First-principles data

According to r2SCAN, CrPd14Sn (P4/mmm) has a chromium site moment of 3.36 Bohr magnetons.
According to r2SCAN, La2Pd7In12 (No. 174) has a La 5d partial density of states at the Fermi level per eV per La atom of 0.62, a La 4f partial density of states at the Fermi level per eV per La atom of 0.076, a Pd 4d partial density of states at the Fermi level per eV per Pd atom of 0.15, an In 5s partial density of states at the Fermi level per eV per In atom of 0.040 and an In 5p partial density of states at the Fermi level per eV per In atom of 0.25.
According to r2SCAN, ordered W0.375Mo0.625 (No. 65) has a ΔH_f of 0.0 eV/atom.
According to r2SCAN, Sr2AgAu4Al3 (P-4m2) has a Sr 4d partial density of states at the Fermi level per eV per Sr atom of 0.47, an Ag 4d partial density of states at the Fermi level per eV per Ag atom of 0.047, an Au 5d partial density of states at the Fermi level per eV per Au atom of 0.088 and an Al 3p partial density of states at the Fermi level per eV per Al atom of 0.64.